DFT results

Compound, Space group, Case, Functional, Surface energy per unit area [J m⁻²]
Sc6As5Te, C2/m, (131) facet, r2SCAN meta-GGA, 0.7